crystal & symmetry & method & remark & energy of formation [eV/atom] \\
\hline
hexagonal FePt$_9$ & P-6m2 & revPBE & doubtful: it includes the strain energy of another functional's geometry & 0.0 \\